4H-SiC, nearest-neighbor Mg$_{Si}$–Sc$_{Si}$ pair, 4H polytype, charge +1, spin 2, on the hexagonal site of Si and the quasi-cubic site of Si, about Cs symmetry, nucleus: C with 2 Si at 1.82 Å, 1 Mg at 2.09 Å and 1 Sc at 2.16 Å, 3.3 Å from the atom with the most spin by HSE (remark: the ground state is unsure) -> ¹³C isotropic hyperfine parameter a$_{iso}$ 8.08 MHz, dipolar ¹³C hyperfine coupling constant T (A∥ = a$_{iso}$ + 2T) 12.2 MHz, site spin magnetisation (Voronoi-cell integration) 0.562 electrons, spin-up minus spin-down s occupation in the atom's PAW sphere 0.015 electrons, integrated p spin density inside the atomic PAW sphere 0.294 electrons